First-principles data

Q: What does HSE06+D3 give for orthorhombic carbon bisulfide (Pbcn) (remark: doubtful)?
A: The conduction-band effective mass is 1.52 mₑ.

Q: What does WC give for Cd2Al (Immm)?
A: The cell volume per atom is 19.5 Å3/atom.

Q: What does PET-MAD-S 1.6 (machine-learned potential) give for cubic W6NiGa (Pm-3) (+2.4% biaxial strain in the (110) plane)?
A: The cell volume per atom is 15.5 Å3/atom.

Q: What does HSE06 give for hexagonal CaAuBi (P63/mmc)?
A: The calculated E_gap is 0.00 eV.

Q: What does r2SCAN give for rhombohedral NiCu6 (R-3m)?
A: The formation energy from the elements is 0.05 eV per atom.

Task: estimate the SevenNet-l3i5 (machine-learned potential) result for tetragonal Sr2HfPt4Ga3 (P-4m2).
Answer: incompressibility 98 GPa

Task: estimate the PBEsol+SOC result for NpNi2Si2 (I4/mmm) (+2.25% biaxial strain in the (110) plane, other dimensions held).
Answer: net magnetization 0.00 Bohr magnetons per atom

Task: estimate the r2SCAN result for trigonal SnSeO (P31) (-1% biaxial strain in the (0001) plane).
Answer: strain component in the direction normal to (0001) 0.676 %